Calculated properties

Within HISS, a P vacancy near the Al2O3/In-terminated InP(001) interface (4.9 Å into the InP from interface 2, the lower cation-terminated (001) face of InP against Al2O3, at a site bonded to 4 In) (remark: one site in one model; shallow levels aren't counted) is found to have an energetically favoured charge state with EF at the top of the InP valence band of 3 e and a thermodynamically stable charge state at EF = E_CBM in InP of -1 e.